missing oxygen atom with 2 added hydrogen atoms near the interface of o-HfO2(100) on a-SiO2, 0.7 Å deep in the o-phase HfO2, relative to interface 1 by HISS (remark: one site in one model; the passivant doesn't stay bonded at the defect; its depth differs with its charge; the same calculation in HSE06 missed its lab check) → ε(+4/+2) above the valence band of orthorhombic-phase HfO2 3.07 eV